Calculated properties

At the r²SCAN+rVV10 level, C13H14N2O4 (space group P21) shows a gap slope with pressure of -83.6 meV/GPa, a computed gap slope with log volume of 1.24 eV, a computed least direct gap slope with log volume of 1.43 eV and a hydrostatic bulk modulus of 14.9 GPa.